Computed values

crystal	symmetry	case	functional	result	measured
tetragonal HfIn2SiTe	P4/nmm	-	r2SCAN+rVV10	calculated density 8.13 g/cm^3; decomposition energy (negative if stable) 75 meV per atom; crystal binding energy relative to isolated atoms 4.31 eV per atom; density of states at the Fermi level 0.28 per eV per atom	-
delta′-NbN	P6_3/mmc	-	DFT-r2SCAN	calculated density 8.33 g/cm^3; decomposition energy (negative if stable) 27 meV per atom; crystal binding energy relative to isolated atoms 6.92 eV per atom; density of states at the Fermi level 0.17 per eV per atom	NbN (cubic, Fm-3m): density 8360 kg/m³, or 8.36 g/cm³; NbN (phase not stated): cohesive energy 7.51 eV per atom
ThW2O8	P-3m1	-	DFT-r2SCAN	heat of formation -2.77 eV per atom	ThW2O8 (phase not stated): formation enthalpy -710.8 kcal/mol
orthorhombic titanium oxide Ti2O3	Cmcm	wavelength: 633, thickness: 10	r2SCAN+rVV10	solar absorptance αs (flat surface) 59 %; daylight transmittance at a film thickness of 10 nm 48 %; width of the photon-energy range with indefinite permittivity 0.00 eV; polarization contrast in reflectance at 633 nm 24 points	-
tetragonal magnesium rhodium thallium germanide Mg2Rh4TlGe	P4/mmm	-	DFT-r2SCAN	volume 15.0 Å^3/atom	-
orthorhombic yttrium bismuth oxide YBi3O6	Pmn2_1	-	r2SCAN, of the electrons alone, at long wavelengths	refractive index (RI) 2.300; optical birefringence 0.058	-
tetragonal sodium calcium palladium hydride NaCaPd2H4	P4/mmm	-	DFT-r2SCAN	theoretical band gap Eg 0.00 eV	-
orthorhombic gold tin bromide Au2SnBr6	Fddd	-	r2SCAN+rVV10	volume 31.5 Å^3/atom	-